Calculated properties

At the LDA level, antipolar orthorhombic (Pbca) HfO$_2$ doped with 6.25 cat.% Lu, charge-compensated by oxygen vacancies on 1.56% of the O sites (lattice-matched to the polar phase's (111) plane under -2% biaxial strain, own minimum-energy orientation, cation disorder from a single Hf$_{30}$Lu$_2$O$_{63}$ SQS) (remark: not checked against measurements) shows a min(a$_{pc}$, b$_{pc}$, c$_{pc}$) of 4.924 Å, a median of the three pseudocubic lattice parameters of 4.993 Å and a largest of the three pseudocubic cell lengths of 5.145 Å. According to binary-encounter-Bethe (BEB) theory on Hartree-Fock orbitals with an ωB97M-V threshold, gaseous Zr(OMe)4(PH3) (name: tetramethoxo(phosphine)zirconium) (remark: not checked against measurements) has a total electron-impact ionization cross section at 10 eV of 0.100 Å², a total electron-impact ionization cross section at 12 eV of 0.602 Å², a total electron-impact ionization cross section at 15 eV of 2.70 Å², a total electron-impact ionization cross section at 20 eV of 7.85 Å², a total electron-impact ionization cross section at 30 eV of 16.1 Å² and a total electron-impact ionization cross section at 50 eV of 23.3 Å².